Calculated properties

HSE06 run on CaLa2Se4 (I-42d) finished: formation energy = -2.26 eV/atom
r²SCAN run on C2In2NbTi3 (P3m1) finished: formation energy = -0.74 eV/atom
r²SCAN run on Mg3MnNi2 (Fd-3m) finished: formation energy = -0.17 eV/atom
r²SCAN run on Nb2MnFe3 (P63/mmc) finished: formation energy = -0.03 eV/atom
r2SCAN+rVV10 run on ordered Cd0.8Zn0.2S (I-4) finished: formation energy = -0.82 eV/atom
r²SCAN run on ScNiP (Pnma) finished: formation energy = -1.28 eV/atom
r²SCAN run on vanadium digermanide (P6_222) finished: formation energy = -0.13 eV/atom
r2SCAN+rVV10 run on ilmenite-type CuO3V (R-3) finished: formation energy = -1.97 eV/atom
r²SCAN run on B2Ca2MgO6 (C2/m) finished: formation energy = -3.05 eV/atom
r²SCAN run on Ga2O7Si2 (P-1) finished: formation energy = -2.56 eV/atom
r²SCAN run on Mg8Pt2Sn (C2/m) finished: formation energy = -0.48 eV/atom
r2SCAN+rVV10 run on Hg2Te3Zn (Cc) finished: formation energy = -0.28 eV/atom
r²SCAN run on N3TaZr (Ibca) finished: formation energy = -1.54 eV/atom
r2SCAN+rVV10 run on tin(II) telluride (Pnma), spin polarization neglected finished: formation energy = -0.28 eV/atom [observed: SnTe (cubic, Fm-3m): formation enthalpy -61 kJ/mol, or -0.316 eV/atom]
r2SCAN+D4 run on Cl6VZr (P-31m) finished: formation energy = -1.99 eV/atom
r²SCAN run on Fe15Pt (Pm-3m) finished: formation energy = -0.07 eV/atom